Computed values

At the PBE level, CoP4 in Immm (at 12 GPa) shows a calculated energy gap of 0.00 eV.
According to PBE, La2CdMoO6 in R-3 has a D(E) averaged from about 0.2 eV below to about 0.2 eV above E<sub>F</sub> of 0.397 states/eV per atom, a spin polarisation near the Fermi level of 100 % and a maximum local spin moment of 1.405 μ_B.